Calculated properties

orthorhombic SrGeOSe2 (No. 19) by r2SCAN meta-GGA (remark: signs depend on the cell's orientation) → ions' part of the Pockels coefficient (r63) 0.74 pm/V, ions' part of the Pockels coefficient (r41) 0.64 pm/V, ions' part of the Pockels coefficient (r52) 0.09 pm/V
monoclinic Ag2CdSiSeS3 (No. 8) by r2SCAN meta-GGA (remark: signs depend on the cell's orientation) → ions' part of the Pockels coefficient (r42) 2.02 pm/V, ions' part of the Pockels coefficient (r51) -1.35 pm/V, ions' part of the Pockels coefficient (r13) -1.09 pm/V, ions' part of the Pockels coefficient (r23) 1.07 pm/V, ions' part of the Pockels coefficient (r11) -0.13 pm/V, ions' part of the Pockels coefficient (r31) 0.14 pm/V
InAl2N3 (Cc) by r2SCAN meta-GGA (remark: signs depend on the cell's orientation) → ions' part of the Pockels coefficient (r33) -0.95 pm/V, ions' part of the Pockels coefficient (r11) 0.71 pm/V, ions' part of the Pockels coefficient (r62) -0.69 pm/V, ions' part of the Pockels coefficient (r21) -0.69 pm/V, ions' part of the Pockels coefficient (r23) 0.51 pm/V, ions' part of the Pockels coefficient (r13) 0.51 pm/V
tetragonal VBO4 (No. 82) by r2SCAN meta-GGA (remark: signs depend on the cell's orientation) → ions' part of the Pockels coefficient (r13) 1.09 pm/V, ions' part of the Pockels coefficient (r51) 0.54 pm/V, ions' part of the Pockels coefficient (r63) -0.22 pm/V, ions' part of the Pockels coefficient (r41) 0.09 pm/V
RbBe2F5 (C2) by r2SCAN meta-GGA (remark: signs depend on the cell's orientation) → ions' part of the Pockels coefficient (r43) 0.43 pm/V, ions' part of the Pockels coefficient (r32) 0.24 pm/V, ions' part of the Pockels coefficient (r63) -0.24 pm/V, ions' part of the Pockels coefficient (r52) -0.18 pm/V, ions' part of the Pockels coefficient (r12) -0.06 pm/V, ions' part of the Pockels coefficient (r41) -0.11 pm/V
Zn4SeS3 (R3m) by r2SCAN meta-GGA (remark: signs depend on the cell's orientation) → ions' part of the Pockels coefficient (r33) -0.43 pm/V, ions' part of the Pockels coefficient (r22) -0.34 pm/V, ions' part of the Pockels coefficient (r51) 0.24 pm/V, ions' part of the Pockels coefficient (r13) 0.24 pm/V
MgAl2Te2Se2 (C2) by r2SCAN and r2SCAN+rVV10 (remark: signs depend on the cell's orientation) → ions' part of the Pockels coefficient (r12) -0.16 pm/V, ions' part of the Pockels coefficient (r43) 0.30 pm/V, ions' part of the Pockels coefficient (r61) 0.07 pm/V, ions' part of the Pockels coefficient (r32) -0.17 pm/V, ions' part of the Pockels coefficient (r22) -0.11 pm/V, ions' part of the Pockels coefficient (r52) 0.01 pm/V
orthorhombic CsMoO3(IO3) (No. 33) by r2SCAN meta-GGA (remark: signs depend on the cell's orientation) → ions' part of the Pockels coefficient (r33) 31.8 pm/V, ions' part of the Pockels coefficient (r42) 2.99 pm/V, ions' part of the Pockels coefficient (r23) 1.67 pm/V, ions' part of the Pockels coefficient (r51) 2.00 pm/V, ions' part of the Pockels coefficient (r13) 0.28 pm/V
TlClO3 (R3m) by r2SCAN meta-GGA (remark: signs depend on the cell's orientation) → ions' part of the Pockels coefficient (r51) 6.85 pm/V, ions' part of the Pockels coefficient (r13) 4.06 pm/V, ions' part of the Pockels coefficient (r22) -3.89 pm/V, ions' part of the Pockels coefficient (r33) -2.98 pm/V
orthorhombic RbSb(SO4)F2 (No. 33) by r2SCAN meta-GGA (remark: signs depend on the cell's orientation) → ions' part of the Pockels coefficient (r42) 3.12 pm/V, ions' part of the Pockels coefficient (r33) 1.87 pm/V, ions' part of the Pockels coefficient (r23) 0.86 pm/V, ions' part of the Pockels coefficient (r51) 1.07 pm/V, ions' part of the Pockels coefficient (r13) 0.07 pm/V
BaCO3 (R3m) by r2SCAN meta-GGA (remark: signs depend on the cell's orientation) → ions' part of the Pockels coefficient (r22) -1.24 pm/V, ions' part of the Pockels coefficient (r33) 1.36 pm/V, ions' part of the Pockels coefficient (r13) -0.58 pm/V, ions' part of the Pockels coefficient (r51) -0.19 pm/V
La2Mo3O12 (P-421m) by r2SCAN meta-GGA (remark: signs depend on the cell's orientation) → ions' part of the Pockels coefficient (r63) -2.71 pm/V, ions' part of the Pockels coefficient (r41) -2.50 pm/V